According to DD-PBE0 on HSE06 geometries, the Ge–vacancy pair (V_Si–Ge_Si) in diamond cubic Si (Fd-3m) (charge +1, spin 1/2, about Cs symmetry, nucleus: Si with 4 Si at 2.35 to 2.36 Å, 3.84 Å from the atom with the most spin) (remark: sensitive to the k-mesh; the isotropic part lacks core polarization) has an isotropic part of the ²⁹Si hyperfine tensor of -25.5 MHz and a b(²⁹Si) (A∥ = a + 2b) of -4.73 MHz.